When a NdSb(100) contact on CaO(100) is calculated with r²SCAN+rVV10 with HSE06 band edges (remark: this method failed a lab check: a barrier's change between two metals on one substrate; 4f levels left out), the Schottky barrier to the conduction band is 2.43 eV and the Schottky barrier to the valence band is 2.88 eV. When a Fe(110) contact on Mg2GeO4(110) is calculated with r²SCAN+rVV10 with HSE06 band edges (remark: this method failed a lab check: a barrier's change between two metals on one substrate), the Schottky barrier to the conduction band is 1.46 eV and the Schottky barrier to the valence band is 3.79 eV.